Simulation summary

compound  space group  system  functional  remark  CBM depth below vacuum [eV]
RbK5As2  P3m1  (11-20) surface, 5.8 Å film  HSEsol  -  1.67
monoclinic Pt4S3Se5  #6  ultrathin sheet, 1 layer thick  vdW-DF-cx  doubtful  4.42
Hf2SSe3  Pmn21  sheet, 1 layer  HSE06+D3  -  4.86
monoclinic CdMgTe2  #12  (010) facet, 4.2 Å slab  MS-B86bl  -  3.67